[DFT-r2SCAN] Sr2BiI [P4/mmm], P2/m-ordered, unlike-pair fraction 67%: density = 5.345 g/cc, mean nearest-neighbour distance = 3.342 Å
[DFT-PBEsol] Hf4NbFe5 [P4/mmm], AFM, alternating (110) planes: density = 12.38 g/cc, mean nearest-neighbour distance = 2.652 Å
[DFT-r2SCAN] aluminum arsenide [Pa-3]: density = 4.002 g/cc, mean nearest-neighbour distance = 2.409 Å, a-axis length = 6.968 Å, mean Al-site bond distance (CN = 4) = 2.489 Å [measured: AlAs (zincblende, F-43m): density 3.76 g/cm³ (calculated from lattice parameter)]
[DFT-PBEsol] V2RuNi2Si4 [P3m1]: density = 5.721 g/cc, mean nearest-neighbour distance = 2.365 Å, a-axis length = 3.789 Å, unit-cell parameter c = 10.10 Å, mean Ru-site bond distance (CN = 8) = 2.451 Å